DFT results

Ba2ZrSnO6 (space group P4/mmm) | rigid-ion Morse (force field) | bulk modulus K: 166 GPa
B2 MgLu (space group Pm-3m, #221) | DFT (PBE) | bulk modulus K: 46 GPa
Al2TaNbO8 (space group Cm, #8) | DFT (PBEsol) | bulk modulus K: 190 GPa
tungsten (W) (space group Im-3m, #229) | DFT (PBEsol) | bulk modulus K: 326 GPa [lab value: bulk modulus = 311 GPa (293 K)]